Crystal	Space group	System	Method	Remark	Result
gaseous Cr(CO)5	-	-	ωB97M-V//PBE0-D3(BJ)	-	multiplicity of the most stable spin state 1
Zr in place of Hf at the 180° domain wall on (010) in polar orthorhombic (Pca21) Hf0.5Zr0.5O2	-	with the tetragonal pattern kept and the polar layers in register, cations ordered in planes that alternate along c, at +1% biaxial strain across the polar axis, charge 0, defect at (0, 0, 0) of the non-polar parent's cell, one defect per 53 Å² of wall	r²SCAN+rVV10	-	shortest bond length of Zr at its most favorable position at the domain wall 2.05 Å; net atomic charge of Zr from Bader analysis, most stable site at the DW 2.69 e; min. Zr bond length (preferred domain) 2.05 Å; AIM charge of Zr (Bader partitioning) in the domain of lowest energy 2.69 e
h-BN-like AlN with 16.7% Ga substitution on the cation sublattice, layers constrained to be planar	-	cell and ions relaxed to zero stress, single Al₄₀Ga₈N₄₈ SQS cell	HSE06 on r²SCAN+rVV10 geometries	not checked against measurements	total energy difference with respect to the wurtzite phase 287.9 meV per formula unit
CH3CH(CH3)O adsorbed on Ir(111)	-	-	rev-vdW-DF2	-	adsorbate net charge from Bader charge analysis -0.37 e; ΔΦ upon adsorption (1 adsorbate per 1.03 nm²) -0.94 eV; maximum harmonic vibrational wavenumber of the adsorbate 3019 cm-1
gas-phase silylation reaction Ir(CH₂CHCH₂)(CO)₃ + SiH₄ → Ir(SiH₃)(CO)₃ + CH₃CHCH₂	-	-	ωB97M-V//ωB97X-D3(BJ)	-	Eckart transmission coefficient for the highest-energy transition state at 100 °C 1.7; Eckart transmission coefficient for the highest-energy transition state at 200 °C 1.4; Eckart transmission coefficient for the highest-energy transition state at 300 °C 1.3; Eckart transmission coefficient for the highest-energy transition state at 400 °C 1.2
H_i in a-In-Ga-Zn-O (In:Ga:Zn = 1:3:2)	-	q = +1, hydroxyl with O–Ga = 1.86 Å and O–In = 2.13 Å, next O at 2.19 Å from H	DFT (r2SCAN)	a learned potential made the glass; this method's wavenumbers just missed their lab check	calculated harmonic O-H stretch frequency 3607 cm-1; R_O-H 0.973 Å; H Bader charge 0.61 e
HfZrO₄ (hafnium zirconate)	Pc	nitrogen-for-oxygen substitution (N_O), ordered alloy, lowest-energy configuration for each charge state	DD-r²SCAN	not checked against measurements	trace of the relaxation volume tensor for q = +1, EF at the VBM 4.8 Å³; relaxation volume for q = +1, EF at the CBM 6.9 Å³; strain derivative of the defect formation energy, dE_f/dε, for biaxial tension in the (001) plane, q = +1, EF at the VBM -49 meV/%; formation energy change per unit tensile strain under [100] uniaxial stress, q = +1, EF at the valence band maximum 24 meV/%
InGaZnO4	P2/m	vacancy of Zn, Ga and Zn ordered in rows, charge +1, spin 1/2, about C1 symmetry, nucleus: O with 1 O at 1.32 Å, 1 Ga at 2.03 Å and 1 Zn at 2.18 Å, 1.32 Å from the atom with the most spin	r²SCAN on HSE06 geometries	the state is in doubt	¹⁷O NQCC -13.6 MHz; site spin magnetisation (Voronoi-cell integration) 0.338 electrons
amorphous gallium-zinc oxide (5:1 Ga:Zn)	-	Zn atom (bonded to 5 O at 2.03 to 2.16 Å), quenched structure 1, no defects	r²SCAN with semicore states	such values missed their lab check; a learned potential made the glass	C_Q (e²qQ/h) of ⁶⁷Zn 9.8 MHz
a single Co adatom on Cu(111) with Si in a quarter of its top layer	-	-	transition-state theory on PBEsol with r²SCAN+rVV10's prefactor	not checked against measurements; the added element's arrangement is assumed; the prefactor is assumed, and may be tenfold off	rate per path of the adatom exchange mechanism with a surface-layer atom at 25 °C 0.00013 s⁻¹; rate per path of the adatom exchange mechanism with a surface-layer atom at 100 °C 0.24 s⁻¹; rate per path of the adatom exchange mechanism with a surface-layer atom at 250 °C 1400 s⁻¹; rate per path of the adatom exchange mechanism with a surface-layer atom at 400 °C 170000 s⁻¹
3C-carborundum	F4̄3m	barium-for-carbon substitution (Ba_C)	r²SCAN with HSE06 band edges	a further charge may be stable	most positive stable charge state 4 e; lowest stable charge state 0.00 e
product complex (PC) for the silylation RhCl(PF₃)₂(g) + Si₂H₆(g) → Rh(SiH₃)(PF₃)₂(g) + SiH₃Cl(g)	-	calculated as a singlet	PW6B95-D3(BJ)//ωB97X-D3(BJ)	not checked against measurements	enthalpy relative to the separated reactants at 298 K -137.3 kJ/mol
BF₃ + AlCl₃ → BClF₂ + AlCl₂F (gas-phase ligand exchange)	-	-	collision-limit rate theory on PW6B95-D3(BJ)//ωB97X-D3(BJ)	not checked against measurements; no saddle was found, and the real rate may be far lower	decadic logarithm of an upper limit on the reaction rate constant in cm³ per molecule per second at 100 °C in the high-pressure limit -14.5; decadic logarithm of an upper limit on the reaction rate constant in cm³ per molecule per second at 200 °C in the high-pressure limit -13.2; decadic logarithm of an upper limit on the reaction rate constant in cm³ per molecule per second at 300 °C in the high-pressure limit -12.3; decadic logarithm of an upper limit on the reaction rate constant in cm³ per molecule per second at 400 °C in the high-pressure limit -11.7
TiTaN2	I41/amd	Ru migration by the vacancy mechanism, an ordered alloy, on N's site, paired with a vacancy of N	DFT (r2SCAN)	not checked against measurements	vacancy–solute binding energy, positive for attraction 0.58 eV
clean α-Al₂O₃(0001) surface	-	etch step CCl4(g) → CCl3 (near the surface, with no covalent bond to it) + Cl (on 1 Al), where the CCl3 is held as a cation (CCl4 breaking its C-Cl bond), cell area 1.37 nm²	transition-state theory on RPBE//r²SCAN+rVV10	not checked against measurements	log10 of the rate per empty site in s⁻¹ for gas-phase reactant at 1 Torr crossing the barrier at 250 °C -4.3; log10 of the rate per empty site in s⁻¹ for gas-phase reactant at 1 Torr crossing the barrier at 600 °C -1.8
bare W(110)	-	reaction Hf(NMe2)4 → Hf(NMe2)3* + NMe2* (Hf(NMe2)4 = tetrakis(dimethylamido)hafnium), 1.13 nm² cell, gas at 10 Pa	transition-state theory on r²SCAN+rVV10	this method missed its lab check on sticking probabilities; a higher saddle may lie on the way; with estimated vibrations	log10(A / s⁻¹) for the reaction from the adsorbed state at 250 °C 13.0; common logarithm of the forward reaction rate coefficient (per second, from the adsorbed state) at 250 °C 8.6
substitutional F at the O site in orthorhombic Hf₀.₅Zr₀.₅O₂ between TiN(111) electrodes with an excess of 5.6 O per nm²	-	in o-Hf₀.₅Zr₀.₅O₂, 7.1 Å from the electrode surface plane at interface 1, 2 Hf + 1 Zr site coordination, areal density 6.3×10¹³ cm⁻²	DFT (r2SCAN)	one site in one model; the oxide holds a little charge at the Fermi level	defect charge state with EF aligned to the electrode Fermi level 0.00 e
diamond cubic elemental silicon	-	aluminum-gallium pair (Al_Si–Ga_Si), charge -1, spin 1/2, about C3v symmetry, nucleus: Ga with 3 Si at 2.37 Å and 1 Al at 2.60 Å, part of the defect and with the most spin	hybrid DFT (HSE06)	the isotropic part lacks core polarization	⁶⁹Ga A-tensor eigenvalue of least magnitude -73.5 MHz; ⁶⁹Ga principal hyperfine coupling constant (second largest in magnitude) -73.5 MHz; ⁶⁹Ga principal hyperfine coupling constant (largest in magnitude) 190 MHz
gaseous Ti(SiH3)3	-	name: tris(silyl)titanium	ωB97M-V//ωB97X-D3(BJ)	not checked against measurements	adiabatic ionization energy (AIE) including structural rearrangement of the cation 5.53 eV
atomic Br adsorbed on Si/Ti-terminated C54-TiSi2(131) (axes a < b < c)	-	-	r²SCAN+rVV10//rev-vdW-DF2	the same calculation in rev-vdW-DF2 missed its lab check	E_ads (negative if bound) -3.86 eV; formation energy ΔEf with respect to gaseous HBr and H₂ -2.17 eV
amorphous-phase Al₃O₃N	-	reaction Al-O + H2O → Al-OH + H-O of one molecule with one Al-O bond, for one 1.85 Å bond between the attacked Al (bound to 4 O, 1 N) and the leaving O (bound to 3 Al, at 132° and 139° to the bond), selected for a low-energy transition state	r²SCAN+rVV10	barely checked against measurements; a learned potential made the glass; other bonds change too; probably about 0.2 eV too low, to judge by coupled cluster on molecules; the search is unsure in glasses with a metal; includes the molecule's move from another atom, where it may react more easily; a higher saddle may lie on the way	energy barrier relative to the most stable pre-reaction complex at the bond 0.19 eV
gas-phase dissociative electron attachment e⁻ + MoCp2 → MoCp + Cp⁻	-	-	ωB97M-V//ωB97X-D3(BJ)	not checked against measurements	thermodynamic threshold energy at 0 K 3.65 eV
the reaction (Cp)* → cyclo[CCHCHCHCH]* + H* on Al-terminated Al3Ti(110)	-	-	optB88-vdW//rev-vdW-DF2	not checked against measurements	reaction energy relative to isolated adsorbed species, without coadsorbate interactions 0.48 eV
PtBaAs₂	Cmcm	r²SCAN meta-GGA geometry, axes labelled b, a, c from longest to shortest	HSE06 + Boltzmann transport with a constant relaxation time	the same calculation in r2SCAN missed its lab check on Hall coefficients for a constant mean free path; so anisotropic that a polycrystal's value can lie far from the mean	ordinary Hall coefficient for B ∥ a and ωcτ ≪ 1 at 295 K (RH < 0 for electrons) -3.28 ×10⁻¹⁰ m³/C; ordinary Hall coefficient R0 at 295 K in a weak field parallel to b (negative for electron-like carriers) 1.30 ×10⁻¹⁰ m³/C; ordinary Hall coefficient R0 in the low-field limit (T = 295 K, H ∥ c, negative for electrons) 7.78 ×10⁻¹⁰ m³/C; ordinary Hall effect (OHE) coefficient averaged over orientations at 295 K (weak field, negative for electrons) 1.93 ×10⁻¹⁰ m³/C